| Compound | Symmetry | Case | Functional | Remark | Result |
|---|---|---|---|---|---|
| YTiMoIr2 | I-4m2, tetragonal | - | hybrid DFT (HSE06) | - | DOS near EF (about ±0.2 eV) 0.561 states/eV per atom; VRH shear modulus G 63.53 GPa; Young's modulus (Voigt–Reuss–Hill average) 170.9 GPa; elastic constant C11 275.7 GPa; elastic constant C12 135.4 GPa; elastic constant C13 140.5 GPa |
| ordered Sr0.5Ca0.5NbO3 | Pmn21, orthorhombic | +2.25% [010] uniaxial strain, lateral dimensions fixed | BEEF-vdW | - | DOS near EF (about ±0.4 eV) 0.322 states/eV per atom |
| Cu4AgAl5 | P4/mmm, tetragonal | uniaxial strain ∥ [110]: +2.4% | DFT-PBEsol | doubtful: the cells may differ in a second way, such as a distortion that only some of them made, so their differences needn't come from the stated change | energy difference ΔE with respect to the unstrained lattice 0.967 meV/atom; applied uniaxial stress (σ > 0 for tension) 1.392 GPa |
| HfMn2As2 | I4/mmm, tetragonal | - | hybrid DFT (HSE06) | - | ΔEf 0.35 eV/atom |
| Cs2NaScCl6 double perovskite | Fm-3m, cubic | - | hybrid DFT (HSE06) | doubtful | hole conductivity effective mass (directional harmonic mean) 1.802 m_0 |
| VPt2S2Se4 | P3m1, trigonal | magnetic moments reversed on every other (10-10) plane | r2SCAN+D3(BJ) | - | theoretical band gap 0.00 eV |
| Ca3Mg2Cu2P4 | P-3m1, trigonal | - | DFT (r2SCAN) | - | ΔEf -1.04 eV/atom |
| C6H6IP | P21/m, monoclinic | under 1 GPa pressure | r2SCAN+D3(BJ) | - | hole conductivity effective mass (directional harmonic mean) 1.890 m_0 |
| ordered TaRhAs0.75P0.25 | Pm, monoclinic | - | PET-OMat-S (machine-learned potential) | without LO-TO splitting | highest-frequency Γ mode without LO–TO splitting 377 1/cm |
| PbMoF6 | Fm-3m, cubic | - | DFT (LDA) | - | ΔEf -2.56 eV/atom |
| RbSiTe2 | I4/mcm, tetragonal | - | DFT (r2SCAN) | - | ΔEf -0.47 eV/atom |
| RbKOsO2F4 | Cm, monoclinic | under 12 GPa pressure | hybrid DFT (HSE06) | - | largest K–ligand distance in the first coordination shell 2.978 Å; relative volume variation -21.01 % |
| Fe4IrNiSi2 | P-4m2, tetragonal | - | DFT-PBEsol | - | theoretical band gap 0.00 eV |
| Fe2OsB3 | R32 | - | DFT-PBEsol | - | DOS near EF (about ±0.2 eV) 0.384 states/eV per atom; VRH shear modulus G 184.8 GPa; Young's modulus (Voigt–Reuss–Hill average) 466.6 GPa; elastic constant C11 514.9 GPa; elastic constant C12 202.3 GPa; elastic constant C13 210.5 GPa |
| AgHg2GaSe2S2 | P1, triclinic | - | B1WC | - | theoretical direct band gap 0.865 eV |
| NiAl3 | Pmmm, orthorhombic | +1.6% isotropic strain within the (001) plane | DFT (r2SCAN) | without LO-TO splitting | highest-frequency Γ mode without LO–TO splitting 419 1/cm |